| crystal | system | method | result |
|---|---|---|---|
| [Ti(OH)(H2O)5]³⁺ in aqueous solution | oct., spin mult. 1 | ωB97M-V/SMD//B3LYP-D4 with no outer waters | HOMO energy -13.254 eV; LUMO energy (may be a diffuse state) -1.678 eV; continuum solvation energy -1977.2 kJ/mol; dipole moment (about the center of mass) 4.73 D |
| [MoF2(OH)2(H2O)2]⁻ anion in water | octahedrally coordinated, quartet spin state | ωB97M-V/SMD//B3LYP-D4 with no outer waters | HOMO energy -6.947 eV; LUMO energy (may be a diffuse state) 0.669 eV; continuum solvation energy -447.5 kJ/mol; dipole moment (about the center of mass) 16.21 D |
| aqueous [Fe(C6H5N3)(OH)(H2O)4]²⁺ ion | octahedral, sextet, ligand bound by 1 ring N, protonated at ring N; ligand, in any protonation state: benzotriazole | ωB97M-V/SMD//B3LYP-D4 with no outer waters | HOMO energy -9.424 eV; LUMO energy (may be a diffuse state) -1.567 eV; continuum solvation energy -837.6 kJ/mol; dipole moment (about the center of mass) 16.59 D |
| aqueous [RuF2(OH)3(H2O)]⁻ | octahedral, triplet | ωB97M-V/SMD//B3LYP-D4 with no outer waters | HOMO energy -9.230 eV; LUMO energy (may be a diffuse state) -0.481 eV; continuum solvation energy -338.6 kJ/mol; dipole moment (about the center of mass) 7.25 D |
| aqueous C5H6N⁺ | singlet; ligand, in any protonation state: pyridine | ωB97M-V/SMD//B3LYP-D4 with no outer waters | HOMO energy -10.592 eV; LUMO energy (may be a diffuse state) -0.075 eV; continuum solvation energy -250.0 kJ/mol; dipole moment (about the center of mass) 2.82 D |
| aqueous [In(C2F3O2)(H2O)5]²⁺ ion | octahedral, singlet, ligand bound by 1 carboxyl O; ligand, in any protonation state: trifluoroacetate | ωB97M-V/SMD//B3LYP-D4 with no outer waters | HOMO energy -11.322 eV; LUMO energy (may be a diffuse state) -0.105 eV; continuum solvation energy -1054.9 kJ/mol; dipole moment (about the center of mass) 28.12 D |
| [TeO(C2H3O2)(OH)4]⁻ anion in water | octahedral, singlet, ligand bound by 1 carboxyl O; ligand, in any protonation state: acetate | ωB97M-V/SMD//B3LYP-D4 with no outer waters | HOMO energy -10.438 eV; LUMO energy (may be a diffuse state) -0.134 eV; continuum solvation energy -292.8 kJ/mol; dipole moment (about the center of mass) 4.95 D |
| [PtCl3(OH)(H2O)2] in water | oct., spin mult. 1 | ωB97M-V/SMD//B3LYP-D4 with no outer waters | HOMO energy -10.370 eV; LUMO energy (may be a diffuse state) -1.509 eV; continuum solvation energy -120.3 kJ/mol; dipole moment 9.29 D |
| [InCl2(OH)(H2O)3] in water | oct., spin mult. 1 | ωB97M-V/SMD//B3LYP-D4 with no outer waters | HOMO energy -10.148 eV; LUMO energy (may be a diffuse state) 0.130 eV; continuum solvation energy -194.2 kJ/mol; dipole moment 15.47 D |
| aqueous [Cu(C2H4N4)(H2O)5]²⁺ ion | octahedral, doublet, ligand bound by 1 ring N, protonated at ring N; ligand, in any protonation state: 3-amino-1,2,4-triazole | ωB97M-V/SMD//B3LYP-D4 with no outer waters | HOMO energy -9.176 eV; LUMO energy (may be a diffuse state) -0.967 eV; continuum solvation energy -882.3 kJ/mol; dipole moment (about the center of mass) 14.49 D |
| aqueous [Al(C6H13NO4)(OH)(H2O)4]²⁺ ion | octahedral, singlet, ligand bound by 1 carboxyl O, protonated at alcohol O ×2 and amine N; ligand, in any protonation state: bicinate | ωB97M-V/SMD//B3LYP-D4 with no outer waters | HOMO energy -10.724 eV; LUMO energy (may be a diffuse state) 0.454 eV; continuum solvation energy -821.8 kJ/mol; dipole moment (about the center of mass) 2.82 D |
| [VOCl2(OH)2]²⁻ dissolved in water | trigonal bipyramidal, doublet | ωB97M-V/SMD//B3LYP-D4 with no outer waters | HOMO energy -8.849 eV; LUMO energy (may be a diffuse state) 0.798 eV; continuum solvation energy -804.2 kJ/mol; dipole moment (about the center of mass) 1.27 D |
| [Au(C6H5N3)(H2O)]+ (solvent: water) | linear, singlet, ligand bound by 1 ring N, protonated at ring N; ligand, in any protonation state: benzotriazole | ωB97M-V/SMD//B3LYP-D4 with no outer waters | HOMO energy -9.357 eV; LUMO energy (may be a diffuse state) 0.089 eV; continuum solvation energy -247.0 kJ/mol; dipole moment (about the center of mass) 2.08 D |
| [CdF2(OH)(H2O)]⁻ anion in water | distorted tetrahedral, singlet | ωB97M-V/SMD//B3LYP-D4 with no outer waters | HOMO energy -10.113 eV; LUMO energy (may be a diffuse state) 0.557 eV; continuum solvation energy -337.9 kJ/mol; dipole moment (about the center of mass) 8.26 D |
| aqueous [MoO2(C2H2O3)(OH)(H2O)]⁻ | distorted octahedral, singlet, ligand bound by 1 alcohol O and 1 carboxyl O; ligand, in any protonation state: glycolate | ωB97M-V/SMD//B3LYP-D4 with no outer waters | HOMO energy -9.907 eV; LUMO energy (may be a diffuse state) 0.382 eV; continuum solvation energy -283.6 kJ/mol; dipole moment (about the center of mass) 5.36 D |
| aqueous [Si(C4H4O5)(OH)2(H2O)] | trigonal bipyramidal, singlet, ligand bound by 1 alcohol O and 1 carboxyl O, protonated at carboxyl O; ligand, in any protonation state: L-malate | ωB97M-V/SMD//B3LYP-D4 with no outer waters | HOMO energy -10.421 eV; LUMO energy (may be a diffuse state) 0.622 eV; continuum solvation energy -184.2 kJ/mol; dipole moment 15.77 D |